DFT results

rhombohedral Ba3 Co1 Cr1 O6 in R-3c, #167; r²SCAN; net spin moment: 0.27 Bohr magnetons per atom
monoclinic ordered CoNiSi0.5Ge0.5 in Pm, #6; vdW-DF-cx; net spin moment: 0.10 Bohr magnetons per atom
nickel monoxide (NiO), 2D sheet, uniaxial ΔL/L_0 = +2.4% along the in-plane direction orthogonal to a shortest lattice vector; MS2; net spin moment: 0.65 Bohr magnetons per atom
orthorhombic Fe3 Pd5 in Pmm2, #25; PW91; net spin moment: 1.31 Bohr magnetons per atom
monoclinic F8 Fe1 K2 Mn1 in P21/c, #14; PBE+U; net spin moment: 0.08 Bohr magnetons per atom
monoclinic manganese silicon nitride (MnSiN2) in Cm, #8; GGA-PBE; net spin moment: 0.00 Bohr magnetons per atom
Cu2SnO4 in Pbam; GGA-PBEsol; net spin moment: 0.27 Bohr magnetons per atom
orthorhombic Al4 Ti1 W1 in F222, #22; GGA-PBEsol; net spin moment: 0.04 Bohr magnetons per atom